SrCsH₂F (space group P4/mmm, no. 123), under 1 GPa; HSE06; lowest ω_opt(Γ) (< 0 if imaginary) 48.02 cm^-1
ordered Mo₁.₅W₀.₅N (space group Pmm2, no. 25), ε = +2% along [001], all other strain components zero; PET-OMat-S (machine-learned potential); lowest ω_opt(Γ) (< 0 if imaginary) 116.6 cm^-1
RuMoTi₂ (space group Fm3̄m, no. 225); PBEsol; lowest ω_opt(Γ) (< 0 if imaginary) 183.3 cm^-1; electron-phonon coupling strength λ 0.455; mean free path of electrons at 300 K 6.892 nm
Cu2O (space group Pn-3m); PET-OMat-S+D3(BJ) (machine-learned potential); lowest ω_opt(Γ) (< 0 if imaginary) 50.85 cm^-1
YInO3 (space group Pnma), +3% biaxial strain in the (001) plane, other dimensions held; CHGNet 0.3.0+D3(BJ) (machine-learned potential); lowest ω_opt(Γ) (< 0 if imaginary) 74.93 cm^-1
RhYC₂ (space group Amm2, no. 38), uniaxial strain ε = -2% along [010]; PBEsol; lowest ω_opt(Γ) (< 0 if imaginary) 152.6 cm^-1
CoCd₄ (space group I4/m, no. 87), +2.25% equibiaxial strain in (001); r2SCAN (remark: doubtful); lowest ω_opt(Γ) (< 0 if imaginary) 14.56 cm^-1
ZnNiBaBr₆ (space group P312, no. 149); PBEsol; lowest ω_opt(Γ) (< 0 if imaginary) 38.34 cm^-1